formula & symmetry & theory & mean Sn Bader volume [Å^3] & mean Te Bader volume [Å^3] & mean S Bader volume [Å^3] \\
\hline
monoclinic ordered SnTe0.25S0.75 & Pm, monoclinic & r2SCAN+rVV10 & 24.1 & 34.9 & 27.7 \\